Ir(CH₂CHCH₂)(CO)₃* + O* -> Ir(CH₂CHCH₂)(CO)₂* + CO₂* on Ir (211) by harmonic transition-state theory on r²SCAN+rVV10//rev-vdW-DF2 (remark: the same calculation in rev-vdW-DF2 missed its lab check on barriers) -> log₁₀(k_1/s⁻¹), forward step, per site with θ = 1 for each adsorbed reactant, T = 200 °C 4.9, log₁₀(k_1/s⁻¹), forward step, per site with θ = 1 for each adsorbed reactant, T = 300 °C 6.2, log₁₀(k_1/s⁻¹), forward step, per site with θ = 1 for each adsorbed reactant, T = 400 °C 7.1, common logarithm of the rate constant of the back reaction in s⁻¹ per site, at 300 °C and unit coverages -4.2
ZnF₂(101) facet, reaction Zn(CH3)* + F* + CH4(g) → Zn(CH3)2* + HF(g) at a top Zn atom (originally bonded to 5 F), simulation cell with a 1.32 nm² cross-section parallel to the surface by rev-vdW-DF2//r²SCAN+rVV10 (remark: not checked against measurements; a state may be metastable) -> ligand-uptake reaction energy 1.97 eV
a-In₂O₃, In atom (bonded to 6 O at 2.07 to 2.27 Å), pristine, quenched model 7 by LAK on r²SCAN geometries (remark: such values missed their lab check, which had only other elements; a learned potential made the glass) -> ¹¹⁵In quadrupolar coupling constant C_Q 92 MHz
2H-tungsten(IV) selenide (space group P6₃/mmc, No. 194), P_Se-V_Se associate, 2H polytype, at the measured lattice, charge -1, C1 symmetry, local vibrational mode: the 2nd highest of 3 by DFT (r2SCAN) -> kinetic energy distribution (KED) fraction for the P atom in the defect 0.89, kinetic energy distribution (KED) fraction for one tungsten atom 2.42 Å from the defect's phosphorus 0.05, kinetic energy distribution (KED) fraction for one tungsten atom 2.41 Å from the defect's phosphorus 0.02, kinetic energy distribution (KED) fraction for one tungsten atom 2.46 Å from the defect's phosphorus 0.02, inclination to the c axis of the motion of the phosphorus atom in the defect 70 °
PtAl (space group P2₁3, No. 198), isolated 1.22 nm thick (100) slab, 10 atomic planes, top and bottom both Al/Pt-terminated, each 0.92 Å from the next Al/Pt layer inward as cut, ordered overlayer of 4.2 N adatoms per nm² on the upper surface by DFT (r2SCAN) (remark: not checked against measurements; the adsorbed layer is unstable against desorbing as molecules) -> E_ads per N atom (vs. ½ N₂, negative = exothermic, ZPE excluded) 0.73 eV
bare monoclinic ZrO2(-111), surface Zr atom (bonded to 6 O, and to F of the adsorbate; 0.8 Å below the adsorbate-free surface's top heavy atom; one of 2 alike) beside intact adsorbed ClF3, coverage 0.75 per nm² by HSE06 ΔSCF on r²SCAN+rVV10 geometries (remark: its lab check passed, but had no case like this; its calibration, in a metal, may not carry over; at best metastable, as a reacted form is lower; less sure for a transition metal in a compound) -> Zr 3d5/2 core ionization energy (relative to the vacuum level of the surface with no adsorbate, calibrated using one experimental peak) 186.73 eV
wurtzite ZnO (space group P63mc), B on O's site, charge +3, B relaxed off the site, like an interstitial beside a vacancy by HSE06 (partly with r²SCAN force constants) + T-matrix (remark: not checked against measurements; the defect's scattering is probably a little low; a charged defect's resonance can depend on the cell's size; from a small supercell, whose images affect the defect strongly; the force constants are rough) -> first (lowest) phonon-scattering resonance frequency, from phase shifts, whether sharp or broad 1.6 THz
amorphous gallium zinc oxide with an atomic Ga:Zn ratio of 2:1, O atom (neighbours Ga at 1.88 Å (which has 4 O), Ga at 1.88 Å (4 O), Ga at 2.03 Å (5 O); 3.34 Å from the defect) at an O vacancy (charge 0; the missing O was bonded to 2 Ga and 2 Zn; nearest metals Zn at 2.1 Å, Ga at 2.2 Å, Ga at 2.2 Å, Zn at 2.3 Å and Ga at 3.5 Å) by HSE06 ΔSCF on r²SCAN geometries (remark: not checked against measurements; a learned potential made the glass) -> O 1s binding energy relative to the average for oxygen in the defect-free film 0.06 eV